Computed values

* Ti4NiGaN2 (P-6m2): BEEF-vdW (remark: doubtful: it includes the strain energy of another functional's geometry) energy of formation -1.04 eV per atom
* TaVMn2Ir2Al2 (P-4m2), neutral Mn-on-Ta antisite, 32-atom cell, from the pure elements: LDA (remark: doubtful: it includes the strain energy of another functional's geometry) defect formation energy 1.69 eV